## Ta2AgAl3(10-10) slab [P6_3/mmc], 9.0 Å thin film
r²SCAN+SOC results
density of states within about 0.2 eV of the Fermi level: 0.413 states/eV per atom

## Hf2SnS4Se2 [P3m1], neutral Se-on-S antisite defect (SeS) (site 4 of 4), 36-atom cell, μi = μi(pure element)
optB88-vdW results
remark: doubtful: it includes the strain energy of another functional's geometry
formation energy: 0.67 eV